Simulation summary

We ran SCAN+rVV10 on a (10-10)-oriented surface of scandium monosulfide (ScS) (P6$_3$/mmc) (9.2 Å thick) and found that its density of states within about 0.2 eV of the Fermi energy is 0.612 states/eV per atom.
We ran PBEsol+SOC on Hf$_2$VS$_4$Te$_2$ (C2/m) (remark: doubtful) and found that its density of states within about 0.2 eV of the Fermi energy is 0.531 states/eV per atom.
When the (101) TaNbC$_2$ surface (I4$_1$/amd) (4.0 Å thick) is calculated with hybrid DFT (HSE06), the density of states within about 0.2 eV of the Fermi energy is 0.236 states/eV per atom.
We ran HSEsol+SOC on BaPt$_3$ (R-3m) and found that its density of states within about 0.2 eV of the Fermi energy is 0.448 states/eV per atom.
When the (110) V$_5$Mo$_4$ surface (I4/mmm) (6.4 Å thick) is calculated with DFT (PBEsol), the density of states within about 0.2 eV of the Fermi energy is 1.200 states/eV per atom.
When the (100) surface of MgAuBiTe3 (P21/m) (8.4 Å film) is calculated with hybrid DFT (HSE06) (remark: doubtful: the smearing may have much effect on the result), the density of states within about 0.2 eV of the Fermi energy is 0.109 states/eV per atom.
We ran hybrid DFT (HSE06) on the (100) SrAu$_2$Al$_2$ surface (P4/nmm) (8.9 Å thick) and found that its density of states within about 0.2 eV of the Fermi energy is 0.367 states/eV per atom.
We ran DFT (r2SCAN) on the (010) surface of NbW2Mo3 (Cmmm) (9.5 Å film) and found that its density of states within about 0.2 eV of the Fermi energy is 1.396 states/eV per atom.
We ran DFT (LDA) on Sc$_4$TiIn$_5$ (P4/mmm) and found that its density of states within about 0.2 eV of the Fermi energy is 1.062 states/eV per atom and its maximum local spin moment is 0.003 μ_B.
When SrLaPt$_2$P$_2$ (P-3m1) is calculated with r2SCAN+SOC, the density of states within about 0.2 eV of the Fermi energy is 0.206 states/eV per atom.
We ran hybrid DFT (HSE06) on the (001) surface of PdAuBi4 (P21/c) (10.2 Å film) and found that its density of states within about 0.2 eV of the Fermi energy is 0.375 states/eV per atom.
When the (10-10) WNi$_2$ surface (P6/mmm) (3.5 Å thick) is calculated with PBEsol+SOC, the density of states within about 0.2 eV of the Fermi energy is 1.351 states/eV per atom, the maximum local spin moment is 0.580 μ_B and the maximum absolute site-resolved orbital moment m$_{orb}$ is 0.050 μ_B.